First-principles data

When the (100) face of LaIr2GaSi (P4/nmm, #129) (terminated by LaIr2GaSi over LaIr2GaSi) is calculated with r2SCAN, the mean in-plane tensile surface stress is 2.3 N/m. When the Co_Cu defect in chalcopyrite CuBSe2 (in the growth that favours it most) is calculated with r2SCAN with HSE06 band edges, the formation energy in the +1 charge state with the Fermi level at the valence band maximum is 0.35 eV, the formation energy in the 0 charge state with the Fermi level at the valence band maximum is 0.92 eV, the formation energy in the -1 charge state with the Fermi level at the valence band maximum is 3.29 eV and the formation energy in the -2 charge state with the Fermi level at the valence band maximum is 6.02 eV. When the (010) surface of Magnéli phase V5O9 (P-1) (ending in O over 2 O and, on the other side, ending in V over O) is calculated with r2SCAN, the surface energy averaged over both terminations is 1.27 J/m2 and the half the trace of the mean surface stress tensor (tensile positive) is 0.1 N/m. When the (001) surface of CaMg2Ga (Cmcm) (ending in Mg over CaGa) is calculated with r2SCAN, the electron work function is 3.22 eV. We ran r2SCAN with HSE06 band edges on the C_P defect in MgP2 (P4_32_12, #96) (site 8b at 0.02 0.02 0.63) and found that its (1+/0) defect level above the top of the valence band is 0.38 eV, its (1+/0) defect level below the bottom of the conduction band is 1.77 eV, its (0/1−) defect level above the top of the valence band is 1.01 eV and its (0/1−) defect level below the bottom of the conduction band is 1.15 eV. When a dilute Al solute in Ta5B6 (Cmmm) is calculated with r2SCAN (remark: it replaces Ta), the E_sol at the solubility limit is 0.84 eV and the misfit volume ΔV is -2.6 Å³ per solute atom. We ran r2SCAN with HSE06 band edges on the Mo_As defect in Ag2VO2(AsO4) (P-1, #2) and found that its (1+/0) defect level above the top of the valence band is 2.32 eV and its (1+/0) defect level below the bottom of the conduction band is 0.59 eV. When the C_Si-Mg_Si associate in beta-Si3N4 (P6_3/m, #176) is calculated with PBE0 (remark: the host may rearrange around C_Si–Mg_Si(+1)), the (1+/0) defect level above the top of the valence band is 0.96 eV.